crystal & space group & case & method & remark & result \\
\hline
Sc$_{4}$SeS$_{3}$ & Cmmm & Cl dopant on a S site (site 1 of 2), 1 out of 12 & LDA & doubtful: it includes the strain energy of another functional's geometry & energy of substitution 1.77 eV \\
Al$_{4}$PtCo$_{2}$Ru & C2/m & Zn dopant on a Co site, 1 out of 8 & PET-OMat-S (machine-learned potential) & - & energy of substitution 1.35 eV \\
CoIrV$_{2}$Si$_{2}$ & Pm & neutral vacant vanadium site (site 1 of 8), 48-atom supercell & N12 & - & total spin moment per cell 1 Bohr magnetons; maximum site-projected spin moment 0.289 Bohr magnetons \\
YPdNiIn & F-43m & (110) surface, 7.0 Å film & PBEsol & - & average DOS within approximately ±0.2 eV of the Fermi level 0.675 states/eV per atom \\
Y3PtIn3Sn2 & P-62m & - & optPBE-vdW & - & average DOS within approximately ±0.2 eV of the Fermi level 0.584 states/eV per atom \\
YZn2Ga2 & I4/mmm & (100) surface, 10.1 Å film & vdW-DF3-opt2 & - & work function φ 4.31 eV \\
CuSr$_{2}$Si & R3m & - & PBEsol & - & single-crystal elastic constant C13 9.21 GPa; single-crystal elastic constant C33 45.63 GPa; single-crystal elastic constant C44 4.59 GPa; polycrystalline Poisson's ratio ν (Hill average) 0.294 \\
Tl$_{5}$AlGa$_{3}$Hf$_{3}$ & F222 & - & r2SCAN & - & enthalpy of formation 0.03 eV atom⁻¹ \\
Ni$_{2}$PdPtSi$_{2}$ & P4mm & neutral Pd on the Si site (next to 4 Ni, 4 Pd and 1 Pt), 24-atom supercell, elemental reference states & rVV10 & doubtful: it includes the strain energy of another functional's geometry & E$_{form}$ 3.02 eV \\
GaIn$_{7}$PAs$_{7}$ & P1 & neutral vacant In site (site 3 of 7), 32-atom supercell & HSE06 & - & theoretical E$_{LUMO}$ − E$_{HOMO}$ 0.000 eV \\
La$_{8}$P$_{4}$S$_{3}$ & C2/m & neutral vacant La site (next to 3 P and 3 S), 30-atom supercell & LDA & - & average DOS within approximately ±0.4 eV of the Fermi level 0.567 states/eV per atom \\
Ba2AuP & Fm-3m & - & HSE03 & - & theoretical band gap 0.92 eV \\
In$_{8}$Y$_{3}$Ca & R3m & - & mBEEF & - & theoretical band gap 0.00 eV \\
Mg2Cd2ZnS5 & Cm & (010) surface, 6.0 Å film & PBEsol & - & surface formation energy 0.55 J/m^2 \\
CaCsBr$_{3}$(100) surface & Cmcm & d$_{slab}$ = 8.6 Å & HISS & - & E$_{vac}$ − E$_{VBM}$ 7.00 eV \\
Zn$_{3}$HgS$_{3}$Te(11$\bar{2}$0) surface & P3m1 & d$_{slab}$ = 4.0 Å & HSE06 & - & surface formation energy 0.16 J/m^2 \\